Calculated properties

r2SCAN+D3(BJ) predicts that Nb3Ti2Mo2 intermetallic (space group R-3m) has an average DOS within approximately ±0.4 eV of the Fermi level of 1.106 states/eV per atom.
r2SCAN-L gives Y10BC (space group P2/m) (1 + 1 superlattice) an average DOS within approximately ±0.4 eV of the Fermi level of 1.398 states/eV per atom.